S<sub>4</sub>SnSr<sub>2</sub> (space group Ama2), N incorporated on the S sublattice, Wyckoff 4b, (x, y, z) = (0.25, 0.07, 0.81) by r2SCAN+rVV10 with HSE06 band edges => acceptor level (0/−1) above E<sub>v</sub> 1.48 eV, acceptor level (0/−1) below E<sub>c</sub> 2.13 eV
Ga<sub>2</sub>GeSe (space group I-42d), Pr incorporated on the Ga sublattice, at the defect's most favorable μ limit by r2SCAN with HSE06 band edges => formation energy in the +2 charge state with the Fermi level at the valence band maximum 2.30 eV, formation energy in the +1 charge state with the Fermi level at the valence band maximum 2.53 eV, formation energy in the 0 charge state with the Fermi level at the valence band maximum 2.87 eV, formation energy in the -1 charge state with the Fermi level at the valence band maximum 4.90 eV